DFT results

At the DFT-r2SCAN level, an O atom (bonded to 2 In and 2 Ga; 2.71 Å from the defect) at interstitial H (charge -1; as H on metal; nearest metals In at 1.8 Å, Ga at 2.1 Å, Ga at 2.6 Å, Ga at 2.8 Å and Ga at 2.8 Å) in melt-quenched amorphous InGaZnO4 (quench rate 3 K/ps) (remark: not checked against measurements; a learned potential made the glass; usually not the lowest form at this charge; includes a lasting rearrangement of the glass; without the cell's charged background, about 0.2 eV higher per unit of positive charge; with the core hole its sign may differ) shows an initial-state oxygen 1s core-electron binding energy minus its mean value in the film without defects of 0.38 eV and an initial-state O 1s core-level binding energy shift relative to the same atom in the defect-free structure of -0.04 eV.